Computed values

crystal & method & minimum adatom–Zr distance at the TS of the lowest-barrier hop [Å] & saddle-point height over the outermost atom of the clean surface, lowest-energy hopping path [Å] & magnitude of the adatom's Hirshfeld spin moment at the transition state of the lowest-barrier hop [μB] \\
\hline
a single C adatom on Zr(0001) & DFT-PBEsol & 2.10 & 0.87 & 0.00 \\